Calculated properties

At the r2SCAN level, Sr$_{2}$Ir$_{3}$PdGa$_{4}$ (P$\bar{4}$m2) shows a spectral reflectance R(λ) at 450 nm of 56 %, a spectral reflectance R(λ) at 550 nm of 60 %, a spectral reflectance R(λ) at 633 nm of 61 % and a spectral reflectance R(λ) at 650 nm of 61 %.
According to r2SCAN+rVV10, Ba2RuZnN (P4/mmm) has a spectral reflectance R(λ) at 450 nm of 48 %, a spectral reflectance R(λ) at 550 nm of 58 %, a spectral reflectance R(λ) at 633 nm of 59 % and a spectral reflectance R(λ) at 650 nm of 60 %.
According to r2SCAN, HfTi7N8 (Fm-3m) has a spectral reflectance R(λ) at 450 nm of 21 %, a spectral reflectance R(λ) at 550 nm of 75 %, a spectral reflectance R(λ) at 633 nm of 87 % and a spectral reflectance R(λ) at 650 nm of 89 %.
At the r2SCAN level, TaNb3Mo4 (Pmmm) shows a spectral reflectance R(λ) at 450 nm of 56 %, a spectral reflectance R(λ) at 550 nm of 53 %, a spectral reflectance R(λ) at 633 nm of 57 % and a spectral reflectance R(λ) at 650 nm of 58 %.
According to r2SCAN, YPd$_{3}$Ge$_{2}$ (P6$_{3}$/mmc) has a spectral reflectance R(λ) at 450 nm of 40 %, a spectral reflectance R(λ) at 550 nm of 55 %, a spectral reflectance R(λ) at 633 nm of 64 % and a spectral reflectance R(λ) at 650 nm of 66 %.
At the r2SCAN level, MnFeAl (P4/nmm) shows a spectral reflectance R(λ) at 450 nm of 49 %, a spectral reflectance R(λ) at 550 nm of 52 %, a spectral reflectance R(λ) at 633 nm of 58 % and a spectral reflectance R(λ) at 650 nm of 58 %.
At the r2SCAN level, Ca$_{2}$NiCuAs$_{2}$ (P$\bar{6}$m2) shows a spectral reflectance R(λ) at 450 nm of 33 %, a spectral reflectance R(λ) at 550 nm of 32 %, a spectral reflectance R(λ) at 633 nm of 32 % and a spectral reflectance R(λ) at 650 nm of 34 %.
According to r2SCAN, Sc3Sn5 (Fddd) has a spectral reflectance R(λ) at 450 nm of 53 %, a spectral reflectance R(λ) at 550 nm of 56 %, a spectral reflectance R(λ) at 633 nm of 57 % and a spectral reflectance R(λ) at 650 nm of 57 %.
At the r2SCAN level, CuAu4Zn2Al (R-3m) shows a spectral reflectance R(λ) at 450 nm of 64 %, a spectral reflectance R(λ) at 550 nm of 66 %, a spectral reflectance R(λ) at 633 nm of 69 % and a spectral reflectance R(λ) at 650 nm of 70 %.
At the r2SCAN level, ScZrCoRu (F$\bar{4}$3m) shows a spectral reflectance R(λ) at 450 nm of 49 %, a spectral reflectance R(λ) at 550 nm of 53 %, a spectral reflectance R(λ) at 633 nm of 50 % and a spectral reflectance R(λ) at 650 nm of 50 %.
According to r2SCAN, AgIn$_{2}$Sn (P$\bar{3}$m1) has a spectral reflectance R(λ) at 450 nm of 80 %, a spectral reflectance R(λ) at 550 nm of 81 %, a spectral reflectance R(λ) at 633 nm of 83 % and a spectral reflectance R(λ) at 650 nm of 84 %.
At the r2SCAN level, Y$_{3}$RhAg (C2/m) shows a spectral reflectance R(λ) at 450 nm of 44 %, a spectral reflectance R(λ) at 550 nm of 48 %, a spectral reflectance R(λ) at 633 nm of 53 % and a spectral reflectance R(λ) at 650 nm of 55 %.
According to r2SCAN, Ca$_{2}$Rh$_{5}$GaGe$_{2}$ (P4/mbm) has a spectral reflectance R(λ) at 450 nm of 43 %, a spectral reflectance R(λ) at 550 nm of 53 %, a spectral reflectance R(λ) at 633 nm of 55 % and a spectral reflectance R(λ) at 650 nm of 54 %.
According to r2SCAN, Mg5AuZn4 (P4/mmm) has a spectral reflectance R(λ) at 450 nm of 79 %, a spectral reflectance R(λ) at 550 nm of 85 %, a spectral reflectance R(λ) at 633 nm of 90 % and a spectral reflectance R(λ) at 650 nm of 90 %.
At the r2SCAN level, BaMg$_{2}$Ag$_{2}$ (I4/mmm) shows a spectral reflectance R(λ) at 450 nm of 68 %, a spectral reflectance R(λ) at 550 nm of 73 %, a spectral reflectance R(λ) at 633 nm of 73 % and a spectral reflectance R(λ) at 650 nm of 74 %.
According to r2SCAN+rVV10, La$_{4}$GeBiSe$_{2}$ (P2/m) has a spectral reflectance R(λ) at 450 nm of 33 %, a spectral reflectance R(λ) at 550 nm of 31 %, a spectral reflectance R(λ) at 633 nm of 30 % and a spectral reflectance R(λ) at 650 nm of 30 %.
According to r2SCAN, Ta$_{5}$Nb$_{6}$Au (Immm) has a spectral reflectance R(λ) at 450 nm of 52 %, a spectral reflectance R(λ) at 550 nm of 60 %, a spectral reflectance R(λ) at 633 nm of 64 % and a spectral reflectance R(λ) at 650 nm of 64 %.
According to r2SCAN+rVV10, La$_{2}$MgSb$_{2}$ (P4/mbm) has a spectral reflectance R(λ) at 450 nm of 42 %, a spectral reflectance R(λ) at 550 nm of 43 %, a spectral reflectance R(λ) at 633 nm of 48 % and a spectral reflectance R(λ) at 650 nm of 48 %.
According to r2SCAN, Zr$_{3}$Pd$_{2}$N (Cmmm) has a spectral reflectance R(λ) at 450 nm of 50 %, a spectral reflectance R(λ) at 550 nm of 49 %, a spectral reflectance R(λ) at 633 nm of 51 % and a spectral reflectance R(λ) at 650 nm of 52 %.
At the r2SCAN level, SrPdZrS$_{3}$ (P2$_{1}$/m) shows a spectral reflectance R(λ) at 450 nm of 31 %, a spectral reflectance R(λ) at 550 nm of 29 %, a spectral reflectance R(λ) at 633 nm of 27 % and a spectral reflectance R(λ) at 650 nm of 27 %.
At the r2SCAN level, Ba$_{2}$MgPt$_{2}$ (Ibam) shows a spectral reflectance R(λ) at 450 nm of 41 %, a spectral reflectance R(λ) at 550 nm of 40 %, a spectral reflectance R(λ) at 633 nm of 38 % and a spectral reflectance R(λ) at 650 nm of 38 %.
According to r2SCAN, TiVGaN (P$\bar{3}$m1) has a spectral reflectance R(λ) at 450 nm of 50 %, a spectral reflectance R(λ) at 550 nm of 52 %, a spectral reflectance R(λ) at 633 nm of 55 % and a spectral reflectance R(λ) at 650 nm of 54 %.
According to r2SCAN, Ca$_{5}$CdPb$_{3}$ (P6$_{3}$/mcm) has a spectral reflectance R(λ) at 450 nm of 57 %, a spectral reflectance R(λ) at 550 nm of 55 %, a spectral reflectance R(λ) at 633 nm of 48 % and a spectral reflectance R(λ) at 650 nm of 49 %.
At the r2SCAN level, YRh$_{3}$Si$_{2}$ (P6/mmm) shows a spectral reflectance R(λ) at 450 nm of 41 %, a spectral reflectance R(λ) at 550 nm of 66 %, a spectral reflectance R(λ) at 633 nm of 63 % and a spectral reflectance R(λ) at 650 nm of 62 %.
At the r2SCAN level, Hf2ZrRh3 (P-3m1) shows a spectral reflectance R(λ) at 450 nm of 37 %, a spectral reflectance R(λ) at 550 nm of 48 %, a spectral reflectance R(λ) at 633 nm of 57 % and a spectral reflectance R(λ) at 650 nm of 58 %.
According to r2SCAN, Mg6RhIr (Pmm2) has a spectral reflectance R(λ) at 450 nm of 53 %, a spectral reflectance R(λ) at 550 nm of 61 %, a spectral reflectance R(λ) at 633 nm of 60 % and a spectral reflectance R(λ) at 650 nm of 60 %.
At the r2SCAN level, ordered FeCoNiGa$_{0.5}$Al$_{0.5}$ (P$\bar{4}$m2) shows a spectral reflectance R(λ) at 450 nm of 60 %, a spectral reflectance R(λ) at 550 nm of 47 %, a spectral reflectance R(λ) at 633 nm of 54 % and a spectral reflectance R(λ) at 650 nm of 57 %.
At the r2SCAN level, Sc$_{3}$Rh$_{2}$Sn (P4/mmm) shows a spectral reflectance R(λ) at 450 nm of 44 %, a spectral reflectance R(λ) at 550 nm of 49 %, a spectral reflectance R(λ) at 633 nm of 53 % and a spectral reflectance R(λ) at 650 nm of 53 %.
According to r2SCAN, Y$_{4}$ScSe$_{5}$ (I4/m) has a spectral reflectance R(λ) at 450 nm of 16 %, a spectral reflectance R(λ) at 550 nm of 54 %, a spectral reflectance R(λ) at 633 nm of 72 % and a spectral reflectance R(λ) at 650 nm of 74 %.
At the r2SCAN level, La$_{2}$Zn$_{3}$InAl$_{4}$ (P$\bar{4}$m2) shows a spectral reflectance R(λ) at 450 nm of 60 %, a spectral reflectance R(λ) at 550 nm of 58 %, a spectral reflectance R(λ) at 633 nm of 58 % and a spectral reflectance R(λ) at 650 nm of 58 %.
At the r2SCAN level, HfNiSi$_{3}$ (Cmmm) shows a spectral reflectance R(λ) at 450 nm of 52 %, a spectral reflectance R(λ) at 550 nm of 53 %, a spectral reflectance R(λ) at 633 nm of 53 % and a spectral reflectance R(λ) at 650 nm of 54 %.
According to r2SCAN, La3Al2Si4 (C2/m) has a spectral reflectance R(λ) at 450 nm of 49 %, a spectral reflectance R(λ) at 550 nm of 52 %, a spectral reflectance R(λ) at 633 nm of 54 % and a spectral reflectance R(λ) at 650 nm of 54 %.